According to B2GP-PLYP-D3(BJ)//ωB97X-D3(BJ), the gas-phase ion-pair formation e⁻ + La(vinyl)Cl2 → LaCl2⁺ + C2H3⁻ + e⁻ (remark: not checked against measurements) has a thermochemical onset at 0 K of 8.76 eV.